Q: What does PET-OMat-S (machine-learned potential) give for Ge6SiC3 (space group Cm)?
A: The shear modulus (Hill average) is 75.59 GPa, the Young's modulus (Hill average) is 185.3 GPa, the highest zone-centre vibration of the computed cell is 703.0 cm⁻¹ and the energy of mixing from Ge3Si2 and Ge3C2 in the Cm structure is -20.98 meV/atom.

Q: What does SevenNet-l3i5 (machine-learned potential) give for cubic SrZrO3 (space group Pm-3m)?
A: The shear modulus (Hill average) is 85.94 GPa, the Young's modulus (Hill average) is 217.4 GPa, the elastic constant C11 is 316.7 GPa, the elastic constant C12 is 72.80 GPa, the elastic constant C44 is 67.78 GPa and the Poisson's ratio (Hill average) is 0.265.
When SrZrO3 (Pnma) is measured, the Poisson's ratio is 0.25. When SrZrO3 (perovskite, Pnma) is measured, the Young's modulus is 169.5 GPa (ceramic, pressureless sintered, nanoindentation).

Task: estimate the PET-OMat-S+D3(BJ) (machine-learned potential) result for HfVO4 (space group P2_1).
Answer: shear modulus (Hill average) 104.5 GPa, Young's modulus (Hill average) 263.2 GPa, Poisson's ratio (Hill average) 0.260, longitudinal speed of sound in a polycrystal 6.422 km/s, transverse speed of sound in a polycrystal 3.658 km/s and elastic Debye temperature 554.5 K

Q: What does PET-OMat-S (machine-learned potential) give for FeRu3 (space group Pm-3m)?
A: The shear modulus (Hill average) is 162.2 GPa, the Young's modulus (Hill average) is 390.2 GPa, the highest zone-centre vibration of the computed cell is 162.5 cm⁻¹, the energy of mixing from Ru and Fe in the Fm-3m structure is 44.68 meV/atom, the Poisson's ratio (Hill average) is 0.203 and the longitudinal speed of sound in a polycrystal is 6.172 km/s.

Task: estimate the PBEsol result for Cd4ZnS3Se2 (space group R3m).
Answer: shear modulus (Hill average) 17.90 GPa, Young's modulus (Hill average) 48.77 GPa, elastic constant C11 85.56 GPa and elastic constant C12 44.76 GPa

Task: estimate the PET-OMat-S (machine-learned potential) result for In4AlGaN6 (space group Cm).
Answer: shear modulus (Hill average) 67.03 GPa, Young's modulus (Hill average) 172.5 GPa, highest zone-centre vibration of the computed cell 665.5 cm⁻¹ and energy of mixing from In2GaN3 and In2AlN3 in the Cmc21 structure 1.286 meV/atom

Task: estimate the PET-OMAD-S (machine-learned potential) result for tungsten trioxide (WO3) (space group Cmcm).
Answer: shear modulus (Hill average) 68.36 GPa, Young's modulus (Hill average) 180.2 GPa, Poisson's ratio (Hill average) 0.318, longitudinal speed of sound in a polycrystal 6.089 km/s, transverse speed of sound in a polycrystal 3.148 km/s and elastic Debye temperature 435.9 K
Experimentally, WO3 (phase not stated) has a Debye temperature of 380 K (1 to 55 K, calorimetric, heat capacity).

Task: estimate the PET-OMat-S (machine-learned potential) result for Cd2HgSe2S (space group P3m1).
Answer: shear modulus (Hill average) 15.53 GPa, Young's modulus (Hill average) 41.83 GPa, elastic constant C11 71.06 GPa, elastic constant C12 34.66 GPa, elastic constant C13 30.47 GPa and elastic constant C33 75.66 GPa

Q: What does PET-OMAD-S (machine-learned potential) give for Tl4InGa3Se8 (space group P-42m)?
A: The shear modulus (Hill average) is 14.32 GPa, the Young's modulus (Hill average) is 37.02 GPa, the highest zone-centre vibration of the computed cell is 258.4 cm⁻¹, the energy of mixing from TlInSe2 and TlGaSe2 in the I4/mcm structure is 3.639 meV/atom, the Poisson's ratio (Hill average) is 0.293 and the longitudinal speed of sound in a polycrystal is 2.618 km/s.

Q: What does PBE give for zinc-blende CdTe (space group F-43m)?
A: The shear modulus (Hill average) is 13.33 GPa, the Young's modulus (Hill average) is 35.52 GPa, the elastic constant C11 is 46.22 GPa, the elastic constant C12 is 29.96 GPa, the elastic constant C44 is 18.56 GPa and the Poisson's ratio (Hill average) is 0.333.
In the lab, it shows a shear modulus of 14.2 GPa, a Young's modulus of 37.3 GPa, a C11 of 56.2 GPa (zinc blende, 77 K), a C12 of 36.5 GPa (zinc blende), a C44 of 20.4 GPa (cubic) and a Poisson's ratio of 0.4.

Q: What does SevenNet-l3i5 (machine-learned potential) give for Ba2SrZr2Nb2O12 (space group R-3m)?
A: The shear modulus (Hill average) is 90.22 GPa, the Young's modulus (Hill average) is 228.1 GPa, the elastic constant C11 is 275.1 GPa, the elastic constant C12 is 97.32 GPa, the elastic constant C13 is 113.0 GPa and the elastic constant C33 is 254.6 GPa.

Q: What does MACE-MPA-0 (machine-learned potential) give for ScGaBi2O6 (space group R3)?
A: The shear modulus (Hill average) is 40.86 GPa, the Young's modulus (Hill average) is 106.7 GPa, the highest zone-centre vibration of the computed cell is 617.9 cm⁻¹, the energy of mixing from ScBiO3 and GaBiO3 in the R3c structure is 4.479 meV/atom, the Poisson's ratio (Hill average) is 0.305 and the longitudinal speed of sound in a polycrystal is 4.337 km/s.